{"compound": "elementary step MoOCl₄* + SiCl₃* → MoOCl₃* + SiCl₄* on Si-terminated Mo₅Si₃(110)", "method": "harmonic transition-state theory on optB88-vdW//rev-vdW-DF2", "remark": "the same calculation in rev-vdW-DF2 missed its lab check on barriers; a bond is so stretched that an adsorbate may be little more than its pieces; the barrier may be too low, as DFT didn't follow the whole path; a much lower path may exist", "log10 of the site-normalized backward rate constant in s⁻¹ at unit coverages, 300 °C": 3.7}